Calculated properties

We ran rev-vdW-DF2//r²SCAN+rVV10 on the reaction As4(g) → As4* (adsorption of a growth species) on clean AlSb(110) (1.61 nm² cell) (remark: not checked against measurements) and found that its adsorbate binding energy E_b (negative if bound) is -0.89 eV.